Calculated properties

4H-SiC (space group P63mc), S on C's site next to a vacancy of Si, 4H polytype, charge 0, spin 1, on the hexagonal site of C and the hexagonal site of Si, about Cs symmetry, nucleus: C with 3 Si at 1.82 Å, 3.33 Å from the atom with the most spin by HSE => ¹³C hyperfine tensor eigenvalue with the smallest absolute value 32.8 MHz, principal ¹³C hyperfine coupling constant of intermediate magnitude 33.7 MHz, largest-magnitude principal value of the ¹³C hyperfine tensor 92.0 MHz, core spin-polarisation contribution to the ¹³C Fermi contact term -22.5 MHz